Calculated properties

Compound	System	Method	Remark	Result
α-cristobalite SiO2(101) surface with 4.9 single silanol groups/nm²	reaction O-H* + Ti(C5Me5)(OMe)3 → O-Ti(OMe)3* + C5Me5H (first ligand exchange), computational cell spanning 1.63 nm^2	HSE06-D3(BJ)//r2SCAN+rVV10 with a ωB97M-V cluster correction	not checked against measurements	energy change on reactant adsorption (adsorbed minus separated) -1.34 eV; reaction energy from separated reactants to separated products -0.78 eV; reaction energy ΔEr before product desorption, referenced to the separated reactants -0.84 eV; ΔE_des (gaseous product) 0.05 eV
Si(100)-2×1 slab with the dangling bond of every dimer atom saturated by one H	reaction Si-H* + AlMeCl2 → Si-AlCl2* + CH4 (ligand exchange on a hydrogen-ended surface), computational cell spanning 1.18 nm^2	r2SCAN+rVV10	not checked against measurements	energy change on reactant adsorption (adsorbed minus separated) -0.67 eV; reaction energy from separated reactants to separated products -0.59 eV; reaction energy ΔEr before product desorption, referenced to the separated reactants -0.79 eV; ΔE_des (gaseous product) 0.19 eV
OH/H-terminated Ge(100)-(2×1) (one of each per dimer, all OH on one side of the row)	etch step (*Ge)2(*GeH)Ge(OH) + HF(g) → (*Ge)2GeF(OH) + *GeH2 (HF breaking the Ge-Ge dimer bond), the Ge whose 2.51 Å bond is severed, initially bonded to O (1.80 Å) and Ge (2.44, 2.45, 2.51 Å), simulation cell of 1.28 nm²	HSE06-D3(BJ)//r2SCAN+rVV10	not checked against measurements	energy change on adsorption of the intact reactant (negative if bound) -0.74 eV; product energy minus the sum of the isolated reactant energies -0.42 eV
amorphous Si3N4 with 4.3 × 10¹⁴ F/cm² and 4.3 × 10¹⁴ NH/cm²	etch step (*N)3SiF + FNO(g) → (*N)2SiF2 + *N(NO) (FNO breaking the Si-N back bond), fourfold-coordinated Si, initially 1.58 Å from F and 1.73/1.77/1.80 Å from its N neighbors, 1.77 Å bond dissociates, 1.16 nm² simulation cell	r2SCAN+rVV10	not checked against measurements; one patch of a glass that a learned potential made; one site of one small amorphous model; the surface is metastable, as it has a lower form	energy change on adsorption of the intact reactant (negative if bound) -0.48 eV; product energy relative to the separated reactants at the best site found -1.62 eV